DFT results

Crystal & Symmetry & Case & Functional & Remark & Result \\
\hline
amorphous indium gallium oxide with an atomic In:Ga ratio of 1:2 & - & O atom (bonded to 2 In and 1 Ga; 3.53 Å from the defect) at an O vacancy (charge 0; the missing O was bonded to 4 In; nearest metals In at 1.9 Å, In at 2.1 Å, In at 2.2 Å, Ga at 3.3 Å and In at 3.6 Å) & HSE06 on r2SCAN geometries & such values missed their lab check; a learned potential made the glass & ¹⁷O quadrupole coupling constant (C_Q) 6.13 MHz \\
H at an interstitial site in amorphous In-Ga oxide (In:Ga = 1:1 at. ratio) & - & 180-atom sample no. 2, Fermi level at the conduction band minimum, against ½H2 & r2SCAN & a learned potential made the glass; not checked against measurements & E$_{f}$ at the most stable site (q = +1) -1.21 eV; lowest formation energy over sites at charge -1, considering only hydride configurations at -1 1.05 eV \\
gallium phosphide & F-43m, No. 216 & interstitial Li atom at an intrinsic stacking fault (ISF) on (111), charge +1 & r2SCAN (VASP) & not checked against measurements; uncertain by about 0.005 eV from the potential step across the fault & minimum segregation energy over sites in the planar fault, for the side of the polar fault on which the defect has the lower energy, negative if bound to the fault -0.005 eV; minimum segregation energy over sites near the planar fault, for the side of the polar fault on which the defect has the lower energy, negative if bound to the fault -0.011 eV \\
molybdenum disilicide & I4/mmm, No. 139 & vacancy-mediated migration of Pt, on Si's site, paired with a vacancy of Si & RPBE on r2SCAN geometries & not checked against measurements; may not be converged with the cell's size & binding energy of the solute–vacancy pair (positive values mean binding) 0.29 eV \\
4H-SiC & P63mc & B on Si's site next to interstitial C, 4H polytype, charge +1, Cs symmetry, local vibrational mode: the 3rd highest of 5 & HSE06 at r2SCAN's lattice & - & harmonic frequency 1088 1/cm \\
β-silicon nitride & - & $\mathrm{Si_{N}}$, on the N site with 3 Si neighbours at a mean 1.73 Å, net spin 1 μB at charge +2 and 0 μB at charge +1 & DD-r2SCAN + one-dimensional multiphonon theory with HSE06 coupling & such values missed their lab check badly, and real capture can be far faster & hole capture cross section by direct multiphonon emission at 300 K for the defect in charge state +1 1.5e-21 cm² \\
second transition state in the aqueous cleavage of the Si-Si bond of SiH(SiH3)2-SiH3 (a cluster model of silicon) by HF with H3O⁺ & - & 3 further explicit waters, etchant at 1 mol/L, its parts already together, associative path; at this point: Si-Si breaks and H transfer & B3LYP-D4/C-PCM & - & distance between the central Si and the leaving Si 3.265 Å; absolute value of the imaginary frequency 187 1/cm \\
the reaction Ir(Me-amd)(CO)2(g) + 1/4 O2(g) → Ir(s) + CH3NC(CH3)NCH2(g) + 2 CO(g) + 1/2 H2O(g) & - & Me-amd: N,N'-dimethylacetamidinate & RPBE//rev-vdW-DF2 & this method missed its lab check, putting depositions too far uphill & electronic energy of reaction 1.35 eV; Gibbs free energy of reaction at 200 °C and 1 bar partial pressure of each gas -0.35 eV; Gibbs free energy of reaction at 300 °C and 1 bar partial pressure of each gas -0.66 eV; Gibbs free energy of reaction at 400 °C and 1 bar partial pressure of each gas -0.98 eV \\
Ce-doped tetragonal Hf$_{0.5}$Zr$_{0.5}$O$_{2}$ (P42/nmc) with 18.8% of the cation sites substituted & - & stress-free, one quasi-random Hf13Zr13Ce6O64 cell & r2SCAN & the same calculation in r2SCAN+rVV10 missed its lab check; the tetragonal cell is distorted, and is tetragonal only on average & ε$_{r}$^S (static, mean) 33.2; lowest eigenvalue of the clamped static dielectric tensor 26.5; intermediate principal static dielectric constant (strain-clamped) 33.0; largest principal static ε$_{r}$ at constant strain 40.2 \\
N$_{2}$H$_{4}$* decomposition to NH$_{2}$NH* + H* over Ru(0001) in the presence of coadsorbed ethylcyclopentadienyl (EtCp) at 1.3 nm⁻² & - & 1.59 nm² cell & r2SCAN+rVV10//rev-vdW-DF2 & the same calculation in rev-vdW-DF2 missed its lab check on clean surfaces' barriers & forward activation barrier from the adsorbed reactant 0.94 eV; reverse activation barrier from the separately adsorbed products 1.78 eV \\
B-tantalum pentoxide & - & $\mathrm{Si_{i}}$ & DD-RSH-CAM & a lower state may be missing; this method missed its lab check & (4+/3+) defect level above the top of the valence band 4.56 eV; (4+/3+) defect level below the bottom of the conduction band 1.09 eV \\
amorphous SiO2 with 4.1 OH per nm² & - & reaction O-H* + HfCp2Cl2 → O-Hf(C5H5)2Cl* + HCl (HfCp2Cl2 = dichlorobis(cyclopentadienyl)hafnium) at a full inhibitor layer of (dimethylamino)trimethylsilane (bound by SiMe3(NMe2) + H* → SiC3H9* + C2H7N; 2.8 per nm²), 1.45 nm² cell, gas at 10 Pa & transition-state theory on r2SCAN+rVV10 & not checked against measurements; a higher saddle may lie on the way; one patch of a glass that a learned potential made; the slab has a lower form; with estimated vibrations & log10 of the pre-exponential factor for the reaction from the adsorbed state in s⁻¹ at 250 °C 10.6; log10 of the surface reaction rate constant relative to the adsorbed state, k in s⁻¹, T = 250 °C -19.2 \\
freestanding (011)-oriented ZrO$_{2}$ thin film 8 cation layers thick, cut from the ferroelectric orthorhombic Pca2_1 phase & - & polar axis c, with 3 × (O replaced by 2 F) on each face per 38 Å² cell & r2SCAN+rVV10 & not checked against measurements & ⟨d$_{bond}$⟩ in cation layer 1 from the P+ face 2.073 Å; ⟨d$_{bond}$⟩ in cation layer 2 from the P+ face 2.131 Å; ⟨d$_{bond}$⟩ in cation layer 3 from the P+ face 2.126 Å; ⟨d$_{bond}$⟩ in cation layer 4 from the P+ face 2.131 Å; ⟨d$_{bond}$⟩ in cation layer 5 from the P+ face 2.136 Å; ⟨d$_{bond}$⟩ in cation layer 6 from the P+ face 2.135 Å \\
gas-phase ion-pair formation e⁻ + Ru(PhEt) → Ru⁻ + PhEt⁺ + e⁻ & - & PhEt: ethylbenzene & PBE0-D3(BJ)//ωB97X-D3(BJ) & not checked against measurements; an atom's spin-orbit lowering may be too small & thermodynamic energy threshold E$_{thr}$ at 0 K 9.53 eV \\
elementary step SiF$_{3}$* → SiF$_{2}$* + F* at the Co/Si-terminated (100) surface of CoSi & - & - & rev-vdW-DF2 & - & TS F···Si distance (bond cleavage) 2.22 Å; magnitude of the imaginary vibrational wavenumber at the saddle point, slab kept rigid 133 1/cm; net Bader charge of the adsorbate at the transition state -0.57 e; zero-point energy correction to the forward activation energy -0.04 eV \\
the reaction CH3F* → CH3* + F* on Al/Rh-terminated RhAl(110) & - & - & harmonic transition-state theory on optB88-vdW//rev-vdW-DF2 & the same calculation in rev-vdW-DF2 missed its lab check on barriers & log10(k$_{1}$/s⁻¹), forward step, T = 200 °C 6.7; log10(k$_{1}$/s⁻¹), forward step, T = 300 °C 7.9; log10(k$_{1}$/s⁻¹), forward step, T = 400 °C 8.8; log10 k$_{b}$ (s⁻¹ per site, unit coverages) at 300 °C -2.2; log10 of the reactive sticking probability at 300 °C -4.2 \\